DFT results

[PBEsol+DMFT at 600 K with J = 0.55 eV and a fixed double counting] KCrCoP₂ (I4̄m2), j: 0.55, double counting: fixed, kelvin: 600: magnetic-ion PDOS normalized to the total DOS at the poorer DMFT gap edge (0 when the gap is absent or determined by a wide band) = 0.0 %
[r2SCAN with spin-orbit coupling in second variation] ReMnSi (P6̄2m): μ_orb of the most magnetic atom (r2SCAN) = 0.087 Bohr magnetons
[r2SCAN+rVV10] PdSiBr₇ (P1̄), without spin polarization: E_form = -0.60 eV per atom
[PBEsol+DMFT at 600 K with a fixed double counting] MnBe₂ (Fd3̄m), double counting: fixed, kelvin: 600: magnetic-ion PDOS normalized to the total DOS at the poorer DMFT gap edge (0 when the gap is absent or determined by a wide band) = 0.0 %
[r2SCAN] YZnSb₂ (P4/nmm), without spin polarization: E_form = -0.57 eV per atom
[r2SCAN+rVV10] NHCl (P1̄): computed E_gap = 2.13 eV
[r2SCAN] Sr2Fe3As4 (P2/c): E_form = -0.65 eV per atom
[r2SCAN] LiYS₂ (Cm), without spin polarization: computed lowest direct bandgap = 1.36 eV
[r2SCAN+rVV10] Na2Bi2Sc3F17 (P-1), no spin: E_form = -3.50 eV per atom
[r2SCAN] LuFe₄B (P6/mmm): E_form = -0.19 eV per atom
[PBE] Sc₂BeB₅ (R3̄m): net magnetic moment μ = 0.00 μB/atom
[r2SCAN] KFeHfTe₄ (Cm): highest magnetic moment on any atom = 3.41 Bohr magnetons, volume magnetization μ0M = 0.00 T, energy by which FM order is favored over the best competing order = -213 meV per magnetic atom
[r2SCAN+rVV10] K₂LiInP₂ (Ibam) (remark: the crystal is unstable): energy release (−ΔE) on reactive uptake of O₂ = 8.54 eV per molecule
[r2SCAN+rVV10] SbO₂F (P2₁/c): cell volume per atom = 12.1 Å^3/atom
[r2SCAN] NaTlPdF₆ (R3): highest magnetic moment on any atom = 1.39 Bohr magnetons, volume magnetization μ0M = 0.00 T, energy by which FM order is favored over the best competing order = -21 meV per magnetic atom
[r2SCAN+rVV10] Y₂CdTe₄ (Imma): E_form = -1.26 eV per atom
[HSE06] RbMgIBr₂ (P4/mbm): computed E_gap = 3.65 eV
[r2SCAN] GdTh₂B₆C₃ (P6/mmm): cell volume per atom = 12.0 Å^3/atom
[r2SCAN] quadruple perovskite YCu₃Fe₄O₁₂ (Im3̄): net magnetic moment μ = 0.70 μB/atom
[r2SCAN+rVV10] Yb₄Bi₃ (I4̄3d) (remark: the magnetic order is undecided): highest magnetic moment on any atom = 0.21 Bohr magnetons, volume magnetization μ0M = 0.05 T, absolute value of the spin polarization at EF = 95 %, energy by which FM order is favored over the best competing order = -3 meV per magnetic atom
[optB86b-vdW] O₂H₅Br (Pm): E_form = -0.87 eV per atom
[r2SCAN+U] Li₃Ni₈Si₄O₂₀ (P1̄): E_form = -1.91 eV per atom
[r2SCAN] Rb₂AuBr (P4/mmm): cell volume per atom = 35.0 Å^3/atom
[HSEsol] BeGaBS₄ (P222): computed E_gap = 3.05 eV